A (001) film of Fe4Zn3 (about 10 Å thick ({100} on the underlying cubic axes), with Hg for the outermost Zn) was studied in SCAN+rVV10, where its net magnetic moment equals 1.5 μB per atom. A (110)-oriented surface of ScZrRuFe (F-43m) (6.7 Å thick film) was studied in HSE06, where its net magnetic moment equals 0.4 μB per atom.